First-principles data

* amorphous indium gallium zinc oxide with an atomic ratio of In:Ga:Zn = 3:2:1, Ga atom (bonded to 5 O; 3.99 Å from the defect) at interstitial H (charge -1; as a hydroxyl; nearest metals Ga at 2.6 Å, In at 2.7 Å, In at 2.8 Å, In at 3.0 Å and In at 3.4 Å): HSE06 on r2SCAN geometries (remark: such values missed their lab check; a learned potential made the glass; it may ionize in a larger cell; metals trap two of the electrons, and in HSE06 such forms are almost never as stable as charge +1) gallium-71 quadrupolar coupling C_Q -11.4 MHz
* Al(CH3CH(CH2)CH3)2Cp on the Al-terminated Ni2Al3(10-11) surface: detailed balance with unit sticking on rev-vdW-DF2 (remark: this method missed its lab check on binding energies; an adsorbate's ring lies on the surface, and has nearly left its metal) lg(k_des/s⁻¹) at T = 200 °C -2.2, lg(k_des/s⁻¹) at T = 300 °C 1.7, lg(k_des/s⁻¹) at T = 400 °C 4.3